## GeRuO4 [P21/c]
r2SCAN results
energy of the lowest non-altermagnetic order relative to the lowest altermagnetic order: -4.4 meV per magnetic atom

## Se4 Te1 Ti2 V1 [P-1]
r2SCAN+rVV10 results
remark: the magnetic order is undecided
magnetic moment per atom: 0.00 μ_B/atom